DFT results

[r2SCAN+rVV10] hydroxylated (101) face of α-cristobalite SiO2 with 4.9 OH nm⁻² present as single silanols, band of the Hf-O stretch of OH bonded to Hf (mixed with the bend of OH bonded to Hf; the higher in wavenumber of 2 such; one mode per cell) at the reacting site before the step Hf-O-H* + HfCl4 → Hf-O-HfCl3* + HCl (earlier: HfCl4 binds at O-H and loses Cl as HCl, then H2O replaces the grafted group's Cl with OH, releasing HCl (three times)), in-plane cell area of 1.6 nm² (remark: less sure, as it couples to atoms that were held): contribution of the assigned motion to the band = 51 %